Calculated properties

Task: estimate the MS1 result for magnesium gallium oxide (Cmce, no. 64).
Answer: calculated direct band gap 2.453 eV

Q: What does hybrid DFT (HSE06) give for CsH2PO4 (Fdd2)?
A: The E_f is -2.0 eV/atom.
Measurements on CsH2PO4 (P21/m) find a formation enthalpy of -374 kcal/mol (298 K).

Task: estimate the optPBE-vdW result for Co4Ni3Cu (P2/m, no. 10).
Answer: net spin moment 1.0 μB per atom

Q: What does r2SCAN+D3(BJ) give for CuAgN2C2O2 (P-1, no. 2) (ordered P-1 structure with 0% unlike-atom pairs)?
A: The calculated bandgap is 0.0 eV.

Task: estimate the hybrid DFT (HSE06) result for SrZrSbPO8 (Cm, no. 8) (using the SrZrSbAsO8 cell parameters) (remark: doubtful).
Answer: directional harmonic mean hole mass ⟨1/mh*⟩⁻¹ 4.857 m0

Task: estimate the PET-OMat-S (machine-learned potential) result for FeNiSn (F-43m).
Answer: longitudinal wave velocity of the polycrystalline aggregate 4.455 km s⁻¹, shear sound speed (polycrystalline) 2.037 km s⁻¹ and elastic Debye temperature θD 267.4 K

Q: What does PET-OMat-S (machine-learned potential) give for Al2B2PAs3 (Cm, no. 8)?
A: The mean atomic volume is 18 Å3/atom.

Q: What does DFT (r2SCAN) give for Al6N3P2As (Pmm2, no. 25)?
A: The near-Fermi-level density of states (DOS, window half-width ≈ 0.4 eV) is 0.131 states/eV per atom.